Simulation summary

Task: estimate the r2SCAN result for AuPd₂Zr₂ in #63.
Answer: mean imaginary part of the interband dielectric function from 800 to 2500 nm 33

Task: estimate the r2SCAN result for Al₂Ir₂Mn₂TaZr in #115.
Answer: mean imaginary part of the interband dielectric function from 800 to 2500 nm 31

Q: What does r2SCAN give for SnZn₆Ca₂ in #164?
A: The mean imaginary part of the interband dielectric function from 800 to 2500 nm is 59.

Task: estimate the r2SCAN result for Au₈Sb in #139.
Answer: mean imaginary part of the interband dielectric function from 800 to 2500 nm 58